DFT results

monoclinic HfO2 in P21/c, vacancy of Hf next to interstitial H, charge -3, C1 symmetry, local vibrational mode: the highest of 2, mainly a stretch of O-H; r²SCAN (remark: rough, as the stretch pulls hard on its neighbours); isotope shift of the harmonic wavenumber (D in place of the defect's H) -897.0 cm-1; harmonic H/D wavenumber ratio (D in place of the defect's H) 1.371; isotope shift of the harmonic wavenumber (¹⁸O in place of ¹⁶O at an O 0.99 Å from the defect's H) -11.3 cm-1
4H-SiC in P63mc, N on C's site next to interstitial N, 4H polytype, charge 0, Cs symmetry, local vibrational mode: the 3rd highest of 5; r²SCAN; isotope shift of the harmonic wavenumber (¹⁵N in place of ¹⁴N at both of the defect's N) -25.3 cm-1